Crystal, Space group, Method, Imaginary part of the interband dielectric function at 3 eV, Imaginary part of the interband dielectric function at 5 eV
Li2La2Si3, Cmcm, r²SCAN, 16, 8.2